Calculated properties

With LDA, we obtain for Mg-substituted Pbca Hf0.5Zr0.5O2 (antipolar orthorhombic), Mg/(all cations) = 3.12%, compensating O vacancy site fraction = 1.56% (fully relaxed, single Zr16Hf15MgO63 SQS) (remark: not checked against measurements) a smallest pseudocubic lattice constant of 4.966 Å, an intermediate axis length of the pseudocubic unit cell of 5.028 Å and a longest pseudocubic lattice parameter of 5.186 Å. Calculations on polar orthorhombic (Pca21) HfO2 with Ce on 6.25% of the cation sites (clamped to the polar phase's (111) plane at -1% biaxial strain, in its own lowest orientation, one quasi-random Hf30Ce2O64 cell) with r²SCAN (remark: not checked against measurements) yield a smallest pseudocubic lattice constant of 5.044 Å, an intermediate axis length of the pseudocubic unit cell of 5.078 Å and a longest pseudocubic lattice parameter of 5.240 Å. Calculations on tetragonal (P42/nmc) HfO2 with Lu on 6.25% of the cation sites and compensating vacancies on 1.56% of the O sites (stress-free, one quasi-random Hf30Lu2O63 cell) with r2SCAN+rVV10 (remark: not checked against measurements) yield a smallest pseudocubic lattice constant of 5.059 Å, an intermediate axis length of the pseudocubic unit cell of 5.065 Å and a longest pseudocubic lattice parameter of 5.149 Å. Calculations on aluminum and fluorine co-doped monoclinic Hf0.5Zr0.5O2 (P21/c) with cation-site and anion-site dopant fractions of 12.5% and 6.25% respectively (fully relaxed, single Hf14Zr14Al4O60F4 SQS) with LDA (remark: not checked against measurements) yield a smallest pseudocubic lattice constant of 5.032 Å, an intermediate axis length of the pseudocubic unit cell of 5.080 Å and a longest pseudocubic lattice parameter of 5.263 Å. With GGA-PBEsol, we obtain for antipolar orthorhombic (Pbca) ZrO2 with Mg on 3.12% of the cation sites and compensating vacancies on 1.56% of the O sites (clamped to the polar phase's (111) plane at +2% biaxial strain, in its own lowest orientation, one quasi-random Zr31MgO63 cell) (remark: not checked against measurements) a smallest pseudocubic lattice constant of 5.077 Å, an intermediate axis length of the pseudocubic unit cell of 5.114 Å and a longest pseudocubic lattice parameter of 5.295 Å. Calculations on t-HfO2 (space group P42/nmc) co-doped with 12.5% Y and 6.25% Ti on cation sites plus 3.12% compensating V_O per O site (fully relaxed, single Hf26Y4Ti2O62 SQS) with HSE06 (remark: not checked against measurements; the tetragonal cell is distorted, and is tetragonal only on average) yield a smallest pseudocubic lattice constant of 5.084 Å, an intermediate axis length of the pseudocubic unit cell of 5.122 Å and a longest pseudocubic lattice parameter of 5.130 Å. With GGA-PBEsol, we obtain for ZrO2 in the monoclinic P21/c phase (lattice-matched to the polar phase's (011) plane under -1% biaxial strain, in its own preferred orientation by energy) (remark: not checked against measurements) a smallest pseudocubic lattice constant of 5.126 Å, an intermediate axis length of the pseudocubic unit cell of 5.204 Å and a longest pseudocubic lattice parameter of 5.397 Å. Calculations on tetragonal (P42/nmc) Hf0.5Zr0.5O2 with Ca on 3.12% of the cation sites and compensating vacancies on 1.56% of the O sites (clamped to the polar phase's (001) plane at 0% biaxial strain, in its own lowest orientation, one quasi-random Zr16Hf15CaO63 cell) with LDA (remark: not checked against measurements) yield a smallest pseudocubic lattice constant of 5.001 Å, an intermediate axis length of the pseudocubic unit cell of 5.018 Å and a longest pseudocubic lattice parameter of 5.199 Å. Calculations on Lu-doped tetragonal (P42/nmc) ZrO2 with Lu on 6.25% of cation sites and compensating vacancies on 1.56% of O sites (film constrained in plane to the (001) net of the polar phase, biaxially strained by -2%, own lowest-energy orientation, alloy modeled by one Zr30Lu2O63 SQS) with r²SCAN (remark: not checked against measurements) yield a smallest pseudocubic lattice constant of 4.981 Å, an intermediate axis length of the pseudocubic unit cell of 5.143 Å and a longest pseudocubic lattice parameter of 5.183 Å. Calculations on non-polar orthorhombic (Pbcn) HfO2 with Sr on 3.12% of the cation sites and compensating vacancies on 1.56% of the O sites (clamped to the polar phase's (001) plane at -1% biaxial strain, in its own lowest orientation, one quasi-random Hf31SrO63 cell) with GGA-PBEsol (remark: not checked against measurements) yield a smallest pseudocubic lattice constant of 4.973 Å, an intermediate axis length of the pseudocubic unit cell of 5.188 Å and a longest pseudocubic lattice parameter of 5.625 Å. Calculations on Ba-substituted Pbca HfO2 (antipolar orthorhombic), Ba/(all cations) = 3.12%, compensating O vacancy site fraction = 1.56% (film constrained in plane to the (001) net of the polar phase, biaxially strained by 0%, own lowest-energy orientation, alloy modeled by one Hf31BaO63 SQS) with GGA-PBEsol (remark: not checked against measurements) yield a smallest pseudocubic lattice constant of 5.020 Å, an intermediate axis length of the pseudocubic unit cell of 5.068 Å and a longest pseudocubic lattice parameter of 5.249 Å. Calculations on polar orthorhombic (Pca21) Hf0.5Zr0.5O2 with Sc on 6.25% of the cation sites and compensating vacancies on 1.56% of the O sites (clamped to the polar phase's (111) plane at -3% biaxial strain, in its own lowest orientation, one quasi-random Hf15Zr15Sc2O63 cell) with LDA (remark: not checked against measurements) yield a smallest pseudocubic lattice constant of 4.952 Å, an intermediate axis length of the pseudocubic unit cell of 4.983 Å and a longest pseudocubic lattice parameter of 5.117 Å. Calculations on monoclinic P21/c HfO2 with 12.5% cation-site Eu doping and 3.12% of O sites vacant for charge compensation (fully relaxed, single Hf28Eu4O62 SQS) with HSE06 (remark: not checked against measurements) yield a smallest pseudocubic lattice constant of 5.183 Å, an intermediate axis length of the pseudocubic unit cell of 5.214 Å and a longest pseudocubic lattice parameter of 5.339 Å. Calculations on P21/c Hf0.5Zr0.5O2 co-doped with 6.25% La and 3.12% Ce on the cation sublattice, charge-compensated by vacancies on 1.56% of O sites (fully relaxed, single Zr15Hf14La2CeO63 SQS) with r²SCAN (remark: not checked against measurements) yield a smallest pseudocubic lattice constant of 5.173 Å, an intermediate axis length of the pseudocubic unit cell of 5.252 Å and a longest pseudocubic lattice parameter of 5.326 Å. Calculations on Y-doped tetragonal (P42/nmc) HfO2 with Y on 6.25% of cation sites and compensating vacancies on 1.56% of O sites (film constrained in plane to the (111) net of the polar phase, biaxially strained by +1%, own lowest-energy orientation, alloy modeled by one Hf30Y2O63 SQS) with r²SCAN (remark: not checked against measurements; the tetragonal cell is distorted, and is tetragonal only on average) yield a smallest pseudocubic lattice constant of 5.096 Å, an intermediate axis length of the pseudocubic unit cell of 5.099 Å and a longest pseudocubic lattice parameter of 5.206 Å. Calculations on the antipolar Pbca phase of ZrO2 with Y and Ta substituted on 6.25% and 6.25% of the cation sites, respectively (film constrained in plane to the (001) net of the polar phase, biaxially strained by 0%, own lowest-energy orientation, alloy modeled by one Zr28Y2Ta2O64 SQS) with r2SCAN+rVV10 (remark: not checked against measurements) yield a smallest pseudocubic lattice constant of 5.043 Å, an intermediate axis length of the pseudocubic unit cell of 5.069 Å and a longest pseudocubic lattice parameter of 5.274 Å. Calculations on t-ZrO2 (space group P42/nmc) co-doped with 6.25% Al and 3.12% Ce on cation sites plus 1.56% compensating V_O per O site (fully relaxed, single Zr29Al2CeO63 SQS) with HSE06 (remark: not checked against measurements; the tetragonal cell is distorted, and is tetragonal only on average) yield a smallest pseudocubic lattice constant of 5.074 Å, an intermediate axis length of the pseudocubic unit cell of 5.096 Å and a longest pseudocubic lattice parameter of 5.220 Å. Calculations on Ce-doped tetragonal Hf0.5Zr0.5O2 (P42/nmc) with 6.25% of the cation sites substituted (film constrained in plane to the (111) net of the polar phase, biaxially strained by -2%, own lowest-energy orientation, alloy modeled by one Hf15Zr15Ce2O64 SQS) with LDA (remark: not checked against measurements; the tetragonal cell is distorted, and is tetragonal only on average) yield a smallest pseudocubic lattice constant of 5.078 Å, an intermediate axis length of the pseudocubic unit cell of 5.084 Å and a longest pseudocubic lattice parameter of 5.206 Å. Calculations on Hf0.5Zr0.5O2:Y,Ga (antipolar Pbca, Y = 3.12% of cations, Ga = 3.12% of cations, compensating V_O = 1.56% of O sites) (fully relaxed, single Hf15Zr15YGaO63 SQS) with r²SCAN (remark: not checked against measurements) yield a smallest pseudocubic lattice constant of 5.033 Å, an intermediate axis length of the pseudocubic unit cell of 5.092 Å and a longest pseudocubic lattice parameter of 5.244 Å. Calculations on orthorhombic Hf0.5Zr0.5O2 (space group Pbca, antipolar) (film constrained in plane to the (001) net of the polar phase, biaxially strained by -1%, own lowest-energy orientation, alloy modeled by one Hf16Zr16O64 SQS) with r²SCAN (remark: not checked against measurements) yield a smallest pseudocubic lattice constant of 5.000 Å, an intermediate axis length of the pseudocubic unit cell of 5.101 Å and a longest pseudocubic lattice parameter of 5.214 Å. With GGA-PBEsol, we obtain for P21/c ZrO2 with 6.25% of the cations replaced by Ge (film constrained in plane to the (111) net of the polar phase, biaxially strained by -2%, own lowest-energy orientation, alloy modeled by one Zr30Ge2O64 SQS) (remark: not checked against measurements; the monoclinic phase is strongly distorted) a smallest pseudocubic lattice constant of 5.045 Å, an intermediate axis length of the pseudocubic unit cell of 5.145 Å and a longest pseudocubic lattice parameter of 5.353 Å. With GGA-PBEsol, we obtain for Ga-doped tetragonal (P42/nmc) Hf0.5Zr0.5O2 with Ga on 6.25% of cation sites and compensating vacancies on 1.56% of O sites (film constrained in plane to the (111) net of the polar phase, biaxially strained by 0%, own lowest-energy orientation, alloy modeled by one Hf15Zr15Ga2O63 SQS) (remark: not checked against measurements; the tetragonal cell is distorted, and is tetragonal only on average) a smallest pseudocubic lattice constant of 5.051 Å, an intermediate axis length of the pseudocubic unit cell of 5.061 Å and a longest pseudocubic lattice parameter of 5.178 Å. With r2SCAN+rVV10, we obtain for the antipolar Pbca phase of ZrO2 with 3.12% cation-site Gd and 1.56% anion-site F substitution (fully relaxed, single Zr31GdO63F SQS) (remark: not checked against measurements) a smallest pseudocubic lattice constant of 5.044 Å, an intermediate axis length of the pseudocubic unit cell of 5.099 Å and a longest pseudocubic lattice parameter of 5.270 Å. Calculations on tetragonal (P42/nmc) Hf0.5Zr0.5O2 with Be on 6.25% of the cation sites and compensating vacancies on 3.12% of the O sites (stress-free, one quasi-random Hf15Zr15Be2O62 cell) with r²SCAN (remark: not checked against measurements; the tetragonal cell has distorted in this method) yield a smallest pseudocubic lattice constant of 5.079 Å, an intermediate axis length of the pseudocubic unit cell of 5.085 Å and a longest pseudocubic lattice parameter of 5.206 Å. Calculations on tetragonal (P42/nmc) HfO2 with uncompensated vacancies on 3.12% of the O sites (clamped to the polar phase's (111) plane at 0% biaxial strain, in its own lowest orientation, Hf32O62 cell) with GGA-PBEsol (remark: not checked against measurements) yield a smallest pseudocubic lattice constant of 5.055 Å, an intermediate axis length of the pseudocubic unit cell of 5.055 Å and a longest pseudocubic lattice parameter of 5.159 Å. With r²SCAN, we obtain for scandium-doped tetragonal Hf0.5Zr0.5O2 (P42/nmc), 6.25% of cation sites, with O vacancies on 1.56% (compensating) plus 1.56% (uncompensated) of O sites (fully relaxed, single Hf15Zr15Sc2O62 SQS) (remark: not checked against measurements) a smallest pseudocubic lattice constant of 5.078 Å, an intermediate axis length of the pseudocubic unit cell of 5.081 Å and a longest pseudocubic lattice parameter of 5.185 Å. With LDA, we obtain for Sr-substituted Pbca ZrO2 (antipolar orthorhombic), Sr/(all cations) = 3.12%, compensating O vacancy site fraction = 1.56% (film constrained in plane to the (111) net of the polar phase, biaxially strained by +1%, own lowest-energy orientation, alloy modeled by one Zr31SrO63 SQS) (remark: not checked against measurements) a smallest pseudocubic lattice constant of 5.028 Å, an intermediate axis length of the pseudocubic unit cell of 5.075 Å and a longest pseudocubic lattice parameter of 5.244 Å. Calculations on Ca-doped tetragonal (P42/nmc) ZrO2 with Ca on 6.25% of cation sites and compensating vacancies on 3.12% of O sites (fully relaxed, single Zr30Ca2O62 SQS) with LDA (remark: not checked against measurements) yield a smallest pseudocubic lattice constant of 5.046 Å, an intermediate axis length of the pseudocubic unit cell of 5.055 Å and a longest pseudocubic lattice parameter of 5.089 Å. With GGA-PBEsol, we obtain for La-substituted Pbca Hf0.5Zr0.5O2 (antipolar orthorhombic), La/(all cations) = 6.25%, compensating O vacancy site fraction = 1.56% (film constrained in plane to the (111) net of the polar phase, biaxially strained by 0%, own lowest-energy orientation, alloy modeled by one Hf15Zr15La2O63 SQS) (remark: not checked against measurements) a smallest pseudocubic lattice constant of 5.038 Å, an intermediate axis length of the pseudocubic unit cell of 5.097 Å and a longest pseudocubic lattice parameter of 5.263 Å. Calculations on Al-doped tetragonal (P42/nmc) HfO2 with Al on 6.25% of cation sites and compensating vacancies on 1.56% of O sites (film constrained in plane to the (001) net of the polar phase, biaxially strained by -2%, own lowest-energy orientation, alloy modeled by one Hf30Al2O63 SQS) with GGA-PBEsol (remark: not checked against measurements; the tetragonal cell is distorted, and is tetragonal only on average) yield a smallest pseudocubic lattice constant of 4.898 Å, an intermediate axis length of the pseudocubic unit cell of 5.114 Å and a longest pseudocubic lattice parameter of 5.191 Å. Calculations on tantalum and nitrogen co-doped monoclinic ZrO2 (P21/c) with cation-site and anion-site dopant fractions of 3.12% and 1.56% respectively (fully relaxed, single Zr31TaO63N SQS) with r2SCAN+rVV10 (remark: not checked against measurements) yield a smallest pseudocubic lattice constant of 5.125 Å, an intermediate axis length of the pseudocubic unit cell of 5.222 Å and a longest pseudocubic lattice parameter of 5.294 Å. Calculations on antipolar orthorhombic (Pbca) ZrO2 with Y on 6.25% of the cation sites, Si on 3.12% of the cation sites and compensating vacancies on 1.56% of the O sites (stress-free, one quasi-random Zr29Y2SiO63 cell) with r²SCAN (remark: not checked against measurements) yield a smallest pseudocubic lattice constant of 5.070 Å, an intermediate axis length of the pseudocubic unit cell of 5.120 Å and a longest pseudocubic lattice parameter of 5.265 Å.